Simulation summary

Compound & Space group & System & Method & Remark & Result \\
\hline
ZrTaNbMoS8 & Cm & 1 + 1 superlattice & rev-vdW-DF2 & - & formation energy per atom -1.2 eV atom⁻¹ \\
Sr4CdInSi2 & Pmm2 & 1 + 1 superlattice & r2SCAN & - & average distance between Cd and its 2 nearest neighbours 2.722 Å \\
Co4NiPt & Pmn21 & 2 + 2 superlattice & PBEsol & - & formation energy per atom 0.0 eV atom⁻¹ \\
Sc2HfTl & P4/mmm & - & RPA@r2SCAN & - & formation energy per atom -0.1 eV atom⁻¹ \\
VRu2Zn & Fm-3m & - & r2SCAN & doubtful: two programs disagree under PBEsol & optical constant n at 589 nm 5.696; Im(ñ) at 589 nm 4.938; Im(ñ) at 193 nm 2.347 \\
Cr$_3$Mo$_3$Ge$_2$ & R32, No. 155 & 1/1 superlattice & PBEsol & - & formation energy per atom -0.2 eV atom⁻¹ \\
GdLuTi4Ir4 & P4/nmm & 2 + 2 superlattice & r2SCAN & - & magnetization M 0.8 Bohr magnetons per atom \\
Fe$_4$Pt$_6$CoNi & P4/mmm, No. 123 & 2/2 superlattice & PET-OMat-S (machine-learned potential) & - & formation energy per atom -0.2 eV atom⁻¹ \\
ScCoC2 & Amm2 & - & HISS & - & DOS near E$_F$ (about ±0.4 eV) 0.173 states/eV per atom \\
FeAuGa2 & Pmma & - & HSE06 & - & calculated E$_g$ 0.0 eV \\
Hf$_3$Zr$_3$Ge$_2$N & P31m, No. 157 & 1/1 superlattice & LDA & doubtful: it includes the strain energy of another functional's geometry & formation energy per atom -0.6 eV atom⁻¹ \\
K$_6$OSe$_2$ & P$\bar{3}$m1, No. 164 & - & PBEsol & - & volume per atom 28 Å^3/atom \\